First-principles data

[PBEsol] thallium indium iodide (Tl₂InI₃) (Cmmm, no. 65), under 3 GPa: maximum first-shell I–neighbour separation r_max = 3.465 angstrom, (V − V_0)/V_0 = -9.556 %
[PBE+D3(BJ)] hafnium titanium iodide (HfTiI₈) (P2, no. 3), uniaxial strain ∥ [010]: -0.5%: maximum first-shell I–neighbour separation r_max = 2.984 angstrom, mean transverse normal strain = 0.101 %
[PBE+D3(BJ)] La₂Cl₃I₃ (Amm2, no. 38), uniaxial strain ∥ [100]: -0.75%: maximum first-shell I–neighbour separation r_max = 3.893 angstrom, mean transverse normal strain = 0.170 %
[PBEsol] cesium rubidium silver iodide (CsRbAg₄I₆) (Amm2, no. 38), uniaxial strain ∥ [010]: +1.2%: maximum first-shell I–neighbour separation r_max = 2.922 angstrom, mean transverse normal strain = -0.401 %
[PBE+D3(BJ)] SbSI (Pnma, no. 62): maximum first-shell I–neighbour separation r_max = 3.120 angstrom
[PBE+D3(BJ)] Sb₄As₃I₃ (Cm, no. 8), uniaxial strain ∥ [001]: +4.5%: maximum first-shell I–neighbour separation r_max = 3.562 angstrom, mean transverse normal strain = -1.806 %
[PBEsol] SrBiO2I (Cmcm), -1% biaxial strain in the (010) plane: maximum first-shell I–neighbour separation r_max = 4.609 angstrom, out-of-plane strain normal to (010) = 1.065 %
[PBEsol] SrCaPI (Pmm2, no. 25), under 4.5 GPa: maximum first-shell I–neighbour separation r_max = 3.171 angstrom, (V − V_0)/V_0 = -13.74 %
[PBE+D3(BJ)] beta-BiI, uniaxial strain ∥ [100]: +2.25%: maximum first-shell I–neighbour separation r_max = 3.129 angstrom, mean transverse normal strain = -0.728 %
[r2SCAN] AgBiI4 (Imma): maximum first-shell I–neighbour separation r_max = 3.265 angstrom
[r2SCAN] Rb12IClBr10 (C2/m), at 3 GPa: maximum first-shell I–neighbour separation r_max = 3.990 angstrom, (V − V_0)/V_0 = -11.98 %
[PBE+D3(BJ)] gold indium iodide (AuInI₄) (C2/m, no. 12), under 2 GPa: maximum first-shell I–neighbour separation r_max = 3.049 angstrom, (V − V_0)/V_0 = -8.220 %
[PBE+D3(BJ)] CuBiBr2I2 (P2/m), at 6 GPa: maximum first-shell I–neighbour separation r_max = 2.989 angstrom, (V − V_0)/V_0 = -15.98 %
[PBEsol] CsPbBr₂I (Amm2, no. 38), uniaxial strain ∥ [100]: +3%: maximum first-shell I–neighbour separation r_max = 3.167 angstrom, mean transverse normal strain = -0.409 %
[rev-vdW-DF2] copper iron iodide (CuFeI₄) (Cm, no. 8), (001) biaxial strain, ε = -4.5%: maximum first-shell I–neighbour separation r_max = 2.796 angstrom, out-of-plane strain normal to (001) = 3.430 %